crystal & case & theory & remark & result \\
\hline
the reaction Rh(EtCp)(cod)* + H* → Rh(cod)* + EtCpH* on Rh(211) & EtCpH: 1-ethylcyclopentadiene, cod: 1,5-cyclooctadiene & RPBE//rev-vdW-DF2 & this method puts whole depositions too far uphill & reaction energy (each species adsorbed separately) -2.17 eV \\
AlN in the wurtzite structure & stress-free, lowest unconstrained path found for polarization reversal in 48 formula units & PBEsol & not checked against measurements & switching barrier 92.5 meV per formula unit \\
antipolar orthorhombic (Pbca) Hf0.5Zr0.5O2 with S on 3.12% of the anion sites & no applied stress, one SQS realization with cell contents Hf16Zr16O62S2 & r²SCAN+rVV10 & - & effective coordination number of S 3.6; mean bond length of S 2.494 Å \\
wurtzite GaN doped with 8.33% Gd on the cation sites & (0001) film, +3% epitaxial strain, one Ga44Gd4N48 SQS supercell & PBEsol & not checked against measurements & electromechanical coupling kt² 6.4 % \\
amorphous HfO2 with 6.7 OH/nm² & reaction O-H* + HfI4 → O-HfI3* + HI at a full inhibitor layer of bis(dimethylamino)dimethylsilane (bound by SiMe2(NMe2)2 + H* → SiC4H12N* + C2H7N; 1.7 per nm²), less one molecule per cell,, in-plane cell area 1.19 nm², pressure of the gas 10 Pa & transition-state theory on rev-vdW-DF2//r²SCAN+rVV10 & not checked against measurements; from a constrained structure, not a true saddle; one patch of a glass that a learned potential made; the top may be a constrained point on the way into the layer; with estimated vibrations & Arrhenius activation energy of the reaction from the adsorbed state (250 °C) 0.30 eV; log10 of the rate constant of the reaction from the adsorbed state in s⁻¹ (250 °C) 10.6; log10 of the reaction probability per collision (250 °C) 0.0 \\
single gas-phase pair of neutral Fe and Hf atoms & lowest electronic state found, relative to the separated-atom limit & scalar-relativistic PBE0 & not checked against measurements & interaction energy (0.3 Å apart) 10254.1 eV; interaction energy (0.35 Å apart) 6798.1 eV; interaction energy (0.4 Å apart) 4589.2 eV; interaction energy (0.45 Å apart) 3178.8 eV; interaction energy (0.5 Å apart) 2263.6 eV; interaction energy (0.6 Å apart) 1212.9 eV \\
zinc-blende BAs & W atom occupying a B lattice site, using elemental reference phases for the atomic chemical potentials & HSE06 & a hybrid suits this metal reservoir poorly; not checked against measurements & formation energy with Fermi level in mid gap 5.78 eV; most stable charge with Fermi level in mid gap 0.00 e; formation energy with Fermi level at valence band top (charge +1) 5.21 eV; formation energy with Fermi level at valence band top (charge 0) 5.78 eV; formation energy with Fermi level at valence band top (charge -1) 6.77 eV \\
pristine TiN(100) & reaction Mo(PhEt)2 → Mo(PhEt)* + PhEt* (Mo(PhEt)2 = bis(ethylbenzene)molybdenum) at a full inhibitor layer of pyridine (bound by pyridine → C5H4N* + ½ H2; 4.5 per nm²), in-plane cell area 1.78 nm², pressure of the gas 10 Pa & transition-state theory on rev-vdW-DF2//r²SCAN+rVV10 & not checked against measurements; a structure isn't fully relaxed; from a constrained structure, not a true saddle; its electronic state is in doubt; the final products' energy is unknown; with estimated vibrations & log10 of the net rate per site in s⁻¹, ignoring competing reactions (150 °C) -97.6; log10 of the net rate per site in s⁻¹, ignoring competing reactions (250 °C) -79.3; log10 of the net rate per site in s⁻¹, ignoring competing reactions (350 °C) -66.9 \\